DFT results

According to r2SCAN+rVV10, the reaction O-Sn(tBu)(NMe2)2* + H2O → O-Sn(tBu)(NMe2)(OH)* + HNMe2 (co-reactant's ligand exchange; following O-H* + Sn(tBu)(NMe2)3 → O-Sn(tBu)(NMe2)2* + HNMe2; the grafted Sn is bonded to one O of the surface) on (101)-oriented alpha-cristobalite SiO₂ with a silanol number of 4.9 OH/nm2 (all single silanols) (A_cell = 1.63 nm²) has a Sn-O distance at the transition state (a bond that the reaction forms) of 2.57 Å, a H-O distance at the transition state (a bond that the reaction forms) of 1.56 Å, a H-N distance at the transition state (a bond that the reaction forms) of 1.41 Å, a O-H distance at the transition state (a bond that the reaction breaks, shorter of two) of 1.01 Å, a O-H distance at the transition state (a bond that the reaction breaks, longer of two) of 1.10 Å and a Sn-N distance at the transition state (a bond that the reaction breaks) of 2.12 Å.